Simulation summary

[HSE06 hybrid DFT] defect complex V_O + 2 F near the heterointerface of an amorphous Al₂O₃ film on amorphous InGaZnO₄, 5.1 Å into the a-Al₂O₃ from interface 2 (remark: one site in one model; includes a wider rearrangement of the stack; a lower structure may be missing; not checked against measurements): E_b relative to 2 free F atoms (positive if bound), E_F at the VBM of a-InGaZnO₄ = 2.81 eV, passivation energy gain relative to 2 free F atoms (positive = bound), for a midgap Fermi level in a-InGaZnO₄ = 5.44 eV, E_bind(2 F) referenced to free atoms, positive for binding, at E_F = E_C of a-InGaZnO₄ = 8.06 eV